Simulation summary

Calculations on BaB2S4 in No. 14 with r2SCAN + SOC yield a r2SCAN gap with the coupling of 2.98 eV.